First-principles data

When MgZnHg6SeSTe6 in R3m is calculated with PBEsol, the volume per atom is 31.5 Å³/atom.